DFT results

crystal & case & functional & remark & quadrupole coupling C_Q of ¹⁷O [MHz] \\
\hline
amorphous InGaZnO4 & O atom (bonded to 1 In, 2 Ga and 1 Zn; 2.75 Å from the defect) at an O vacancy holding one H (charge -1; as H on metal; the missing O was bonded to 1 In, 1 Ga and 1 Zn; nearest metals In at 1.5 Å, Ga at 1.6 Å, Ga at 2.6 Å, Ga at 3.5 Å and Ga at 3.6 Å) & HSE06 on r2SCAN geometries & such values missed their lab check; a learned potential made the glass; the structure isn't a minimum in HSE06; metals trap two of the electrons, and in HSE06 such forms are almost never as stable as charge +1 & 2.76 \\